- 4H-SiC, vanadium-on-silicon substitution paired with a carbon vacancy defect, 4H polytype, charge -2, spin 1/2, on the hexagonal site of C and the quasi-cubic site of Si, about Cs symmetry, nucleus: Si with 3 C at 1.92 to 1.96 Å and 1 V at 2.58 Å, 2.58 Å from the atom with the most spin, mean of 2 alike: r2SCAN on HSE06 geometries (remark: the isotropic part lacks core polarization) isotropic hyperfine interaction with the ²⁹Si nucleus 91.7 MHz, ²⁹Si dipolar hyperfine coupling T (A∥ = a_iso + 2T) 4.86 MHz
- diamond cubic Si, gold–sulfur complex (Au(Si)–S(Si)), charge +1, spin 1, about C3v symmetry, nucleus: Si with 4 Si at 2.35 to 2.36 Å, 5.93 Å from the atom with the most spin, mean of 6 alike: PBEsol on HSE06 geometries (remark: the ground state is unsure; the isotropic part lacks core polarization) isotropic hyperfine interaction with the ²⁹Si nucleus -11.2 MHz, ²⁹Si dipolar hyperfine coupling T (A∥ = a_iso + 2T) -2.24 MHz
- alpha-quartz SiO₂ (No. 154), magnesium–magnesium complex (Mg(Si)–Mg(Si)), charge -1, spin 1/2, about C1 symmetry, nucleus: Si with 4 O at 1.60 to 1.61 Å, 6.6 Å from the atom with the most spin: DD-PBE0 on HSE06 geometries (remark: the isotropic part lacks core polarization) isotropic hyperfine interaction with the ²⁹Si nucleus -0.28 MHz, ²⁹Si dipolar hyperfine coupling T (A∥ = a_iso + 2T) -0.07 MHz